Crystal & Space group & System & Functional & Ionization energy [eV] \\
\hline
O6 Sr2 Ta1 Y1 (001) & I4/m & YTaO4-terminated, with O beneath, from the bulk band edges & r2SCAN & 5.4 \\